{"formula": "rutile (TiO2)", "case": "Tc_Ti, charge +1, spin 1, about C2 symmetry, nucleus: Ti with 6 O at 1.93 to 1.99 Å, 3.58 Å from the atom with the most spin, mean of 2 alike", "xc": "PBEsol on HSE06 geometries", "remark": "not checked against measurements", "e²qQ/h of ⁴⁷Ti [MHz]": -14.9}
{"formula": "PtAl2", "sg": "Fm-3m", "case": "Nb on Al's site, rich limits set by the pure elements or spontaneous vacancies, ignoring other compounds", "xc": "optB86b-vdW on r2SCAN geometries", "remark": "not checked against measurements", "solution energy of Nb under Pt-rich conditions, relative to bulk Nb [eV]": 0.21, "solution energy of Nb under Al-rich conditions, relative to bulk Nb [eV]": 1.54}
{"formula": "dissociation of Rh(CH2CHCH2)3* into Rh(CH2CHCH2)2* and CH2CHCH2* on the Rh(211) surface precovered with CH2CHCH2 at 2.2 nm⁻²", "case": "cell cross-section 1.78 nm^2", "xc": "r2SCAN+rVV10//rev-vdW-DF2", "remark": "the same calculation in rev-vdW-DF2 missed its lab check on clean surfaces' barriers; no saddle, as the path falls straight to the products; the slab's lower magnetic state isn't used", "peak energy of the proposed reaction pathway with respect to the adsorbed reactant [eV]": 0.03, "E_max of the proposed path vs. gas-phase reactant [eV]": -2.75}
{"formula": "α-cristobalite SiO2(101) with 4.9 single silanols per nm²", "case": "band of the bend of OH bonded to Hf and Si (one mode per cell) at the reacting site before the step O-HfCl3* + tBuOH → O-HfCl2(OtBu)* + HCl (earlier: HfCl4 binds at O-H and loses Cl as HCl), 1.6 nm² cell", "xc": "rev-vdW-DF2", "remark": "not checked against measurements", "absolute IR intensity A per cell (E-field perpendicular to the surface) [km/mol]": 88}
{"formula": "wurtzite AlN", "sg": "P63mc", "case": "Ti on Al's site, charge -1, 2 unpaired electrons, no free-carrier scattering, 1e20 defects/cm³", "xc": "r2SCAN + T-matrix and Boltzmann transport", "remark": "this method missed its lab check on dopants that give free carriers; leaves out scattering by the defect's spin or reorientation", "avg. phonon-defect scattering rate (ΔM only, f = 2 THz) [ns⁻¹]": 0.073, "avg. phonon-defect scattering rate (ΔM only, f = 3 THz) [ns⁻¹]": 0.43, "avg. phonon-defect scattering rate (ΔM only, f = 4 THz) [ns⁻¹]": 1.7, "avg. phonon-defect scattering rate (ΔM only, f = 6 THz) [ns⁻¹]": 21, "avg. phonon-defect scattering rate (ΔM only, f = 8 THz) [ns⁻¹]": 42, "avg. phonon-defect scattering rate (ΔM only, f = 12 THz) [ns⁻¹]": 32}
{"formula": "the gas-phase oxidative addition RuCl2(CO)2 + SiH2Cl2 → RuH(SiHCl2)Cl2(CO)2", "xc": "r2SCAN-D4//ωB97X-D3(BJ)", "remark": "the same calculation in ωB97M-V missed its lab check on transition metals' reaction enthalpies; a species has a lower, rearranged form; a species has a lower isomer", "enthalpy of reaction at 298 K [kJ/mol]": -49.2}
{"formula": "alpha-GaN", "case": "Mg_Ga-Be_i complex, q = +1, point group Cs", "xc": "HSE06 at r2SCAN's lattice", "interatomic distance d_Be–N from the defect Be, averaged over 3 adjacent N atoms [Å]": 1.678}
{"formula": "adsorbate-free InN(10-10)", "case": "reaction SiH4(g) → SiH3* + H* (dissociative adsorption; SiH3 goes to the In atom and H to the N atom) at two top atoms that face each other across a trough (bare In and bare N), periodic surface cell, 1.61 nm²", "xc": "rev-vdW-DF2//r2SCAN+rVV10", "remark": "r2SCAN+rVV10 missed its lab check on barriers; a lower path may exist; other bonds change too; the product isn't quite the equation's", "reverse barrier height E_b,rev [eV]": 0.96}
{"formula": "gas-phase ligand exchange Hf(N(CH3)2)3Cp + AlH3 → HfH(N(CH3)2)2Cp + AlH2(N(CH3)2)", "xc": "ωB97M-V//ωB97X-D3(BJ)", "remark": "not checked against measurements", "enthalpy of reaction at 298 K [kJ/mol]": -13.4, "ΔG_rxn (100 °C, 1 bar) [kJ/mol]": -20.0, "ΔG_rxn (200 °C, 1 bar) [kJ/mol]": -22.6, "ΔG_rxn (300 °C, 1 bar) [kJ/mol]": -25.4, "ΔG_rxn (400 °C, 1 bar) [kJ/mol]": -28.2}
{"formula": "HfO2", "sg": "Pca21", "case": "Al on Hf's site next to F on O's site, charge +1, spin 1/2, on the O site with 3 Hf at a mean 2.10 Å, about C1 symmetry, nucleus: Hf with 7 O at 2.01 to 2.55 Å, 2.55 Å from the atom with the most spin", "xc": "HSE", "remark": "a lower, rearranged state exists; the electron may be partly the host's own; the isotropic part lacks core polarization", "smallest-magnitude principal value of the ¹⁷⁷Hf hyperfine tensor [MHz]": -3.68, "¹⁷⁷Hf A-tensor eigenvalue of intermediate magnitude [MHz]": -6.13, "¹⁷⁷Hf principal hyperfine coupling constant (largest in magnitude) [MHz]": -6.31}
{"formula": "bare Pd(111) surface", "case": "Cl atom (bonded to 3 Pd of the surface) of the adsorbed product of the step TiCl4 → TiCl3* + Cl*, coverage 0.95 × 10¹⁴ cm⁻²", "xc": "PBEsol ΔSCF on r2SCAN+rVV10 geometries", "remark": "not checked against measurements; the product may have lower forms", "BE(Cl 2p3/2) + Φ(adsorbate-free surface) − BE(Cl 2p3/2, Cl bonded to Ti in TiCl4 gas) [eV]": -2.52}
{"formula": "aqueous cleavage of the Al-O bond of [Al(OH)3-OSi(OH)3]⁻ (a cluster model of a silicate of Al) by HF with H3O⁺", "case": "via initial addition of the incoming ligand to the metal, 1 M etchant as a preformed complex, 3 added explicit waters", "xc": "ωB97M-V/SMD//B3LYP-D4", "remark": "this method missed its lab check; includes the metal's uptake of water; the metal may hold too few waters; forms with a further bridge, which can be much lower, were left out", "electronic energy of the pre-reaction complex with respect to the separated reactants [kJ/mol]": -137.6}
{"formula": "InGaZnO4", "case": "O recoil, layered, Ga/Zn ordering, b < a < c, PKA with 2 Ga and 2 Zn nearest neighbours, 182 atoms at 0 K, fired in the [0.08 1 0.03] direction, 40° from the closest bond, track passing 0.6 Å from the O atom 3.2 Å ahead", "xc": "r2SCAN molecular dynamics", "highest kinetic energy reached by any atom except the primary knock-on atom after a recoil of 11.9 eV [eV]": 1.3, "highest kinetic energy reached by any atom except the primary knock-on atom after a recoil of 14.3 eV [eV]": 1.6}
{"formula": "a-In–Ga–Zn–O with cation ratio In:Ga:Zn = 2:3:1", "case": "Zn atom (bonded to 4 O; 2.35 Å from the defect) at interstitial H (charge +1; as a hydroxyl; nearest metals Zn at 2.3 Å, Ga at 2.6 Å, In at 2.6 Å, In at 2.7 Å and Ga at 2.9 Å)", "xc": "r²SCAN", "remark": "not checked against measurements; a learned potential made the glass; without the cell's charged background, about 0.2 eV higher per unit of positive charge; with the core hole its sign may differ", "Zn 1s binding energy shift in the initial-state approximation, relative to the Zn mean in the pristine film [eV]": 0.26, "initial-state Zn 1s core-level binding energy shift relative to the same atom in the defect-free structure [eV]": 0.36}
{"formula": "ordered Hf0.5Zr0.5O2", "sg": "Pc", "case": "Ga_Hf-Sc_Hf complex, polar orthorhombic phase, Hf and Zr in alternate (001) planes, charge -1, spin 1/2, about C1 symmetry, nucleus: O with 1 Sc at 2.05 Å, 1 Zr at 2.11 Å and 1 Hf at 2.17 Å, 2.69 Å from the atom with the most spin", "xc": "PBEsol on HSE06 geometries", "remark": "this charge is never the stable one", "isotropic ¹⁷O HFCC [MHz]": -9.38, "electron–nuclear dipolar coupling constant T for ¹⁷O (A∥ = A_iso + 2T) [MHz]": -17.0, "e²qQ/h for ¹⁷O [MHz]": 1.59, "Voronoi atomic spin population ρ [electrons]": 0.110}
{"formula": "polar orthorhombic (Pca21) ZrO2 with Sc on 12.5% of the cation sites and compensating vacancies on 3.12% of the O sites", "case": "(111) film at 0% biaxial strain, one quasi-random Zr28Sc4O62 cell, single domain, axis 1 the long one and 3 along the polarization as counted from fluorite", "xc": "r²SCAN", "remark": "not checked against measurements; the polar phase is strongly distorted", "elastic constant C44 [GPa]": 64, "elastic constant C55 [GPa]": 53, "elastic constant C66 [GPa]": 83}
{"formula": "surface-hydroxylated (0001) α-Al2O3 (areal density of bridging OH = 15.3 nm⁻²)", "case": "O atom (in a molecule with no bond to the surface; bonded to P; accepting 2 H bonds from O) of intact adsorbed BuPO3H2, coverage 0.73 × 10¹⁴ cm⁻²", "xc": "PBEsol ΔSCF on r2SCAN+rVV10 geometries", "remark": "not checked against measurements", "core-level O 1s binding-energy shift (relative to O bonded to P in gaseous BuPO3H2) [eV]": -1.52}
{"formula": "interstitially incorporated H close to where the HfO2/SiO2 stack meets a strained Si0.75Ge0.25(001) layer pseudomorphic to Si", "case": "3.7 Å into the Si0.75Ge0.25 from interface 1, the upper (001) face of Si0.75Ge0.25 against SiO2, bonded to 2 Si at charge +1, bonded to 1 Si at charge -1", "xc": "HSE", "remark": "one site in one model; this method missed its lab check", "A_iso(29Si) of the atom with the highest spin population, q = 0 [MHz]": -173.3}
{"formula": "Ti(N(CH3)2)4 + SiH(CH3)3 → TiH(N(CH3)2)3 + Si(CH3)3(N(CH3)2) (gas phase)", "xc": "PW6B95-D3(BJ)//ωB97X-D3(BJ)", "remark": "not checked against measurements", "enthalpy of reaction at 298 K [kJ/mol]": 40.8}
{"formula": "diamond-cubic Ge", "sg": "Fd-3m", "case": "Ga_Ge-H_i complex, at the measured lattice, charge 0, Cs but nearly C3v symmetry, local vibrational mode: the highest of 3, mainly a stretch of Ge-H", "xc": "r²SCAN", "remark": "rough, as the stretch pulls hard on its neighbours", "Δω_harm (H→D at the defect) [cm^-1]": -620.8, "ν(H)/ν(D) (harmonic, H → D at the defect)": 1.409}
{"formula": "zincblende GaP", "sg": "F-43m", "case": "N_P-V_P complex, charge 0, spin 1/2, about C1 symmetry, nucleus: Ga with 1 N at 2.03 Å and 3 P at 2.38 to 2.40 Å, 3.39 Å from the atom with the most spin", "xc": "PBEsol on HSE06 geometries", "remark": "this charge is never the stable one; the isotropic part lacks core polarization", "Fermi contact term for ⁶⁹Ga [MHz]": 107, "⁶⁹Ga anisotropic hyperfine parameter b (A∥ = a + 2b) [MHz]": 4.69}
{"formula": "amorphous GeS2 with one added Mo atom", "case": "net charge +2, mean of per-cell minimum-energy sites", "xc": "r²SCAN", "remark": "a learned potential made the glass; the guest binds to a flaw of the glass in some cells; charge or spin leaves the guest in some cells; an electronic state is unsure", "Bader charge of Mo [e]": 1.46, "total magnetic moment [μ_B]": 2}
{"formula": "chlorine incorporated in place of oxygen in an amorphous In-Ga-O network (In-to-Ga ratio of 1 to 2)", "case": "at an O site with original bond lengths of 1.94 and 1.97 Å (Ga–O) and 2.19 Å (In–O)", "xc": "r²SCAN", "remark": "a learned potential made the glass; not checked against measurements; one site in one model", "reaction energy for filling the oxygen vacancy with ½Cl2 (charge state +2 → +1, Fermi level at the CBM, negative if favorable) [eV]": -1.40}
{"formula": "oxygen vacancy near the GeO2/Ge(110) interface", "case": "a-GeO2 side, 4.4 Å from interface 1, site with 2 Ge nearest neighbors", "xc": "HSE", "remark": "one site in one model; one charge is only metastable; this method missed its lab check", "trap energy E_T − E_V for the +2/0 transition, referenced to the Ge valence band [eV]": -0.52, "(+2/0) charge transition level below the CBM of Ge [eV]": 1.19, "thermodynamic transition level ε(+2/0) relative to the valence band maximum of amorphous GeO2 [eV]": 2.75, "(+2/0) charge transition level below the CBM of amorphous GeO2 [eV]": 2.44, "trap energy E_T − E_V for the +1/0 transition, referenced to the Ge valence band [eV]": -1.14, "(+1/0) charge transition level below the CBM of Ge [eV]": 1.81}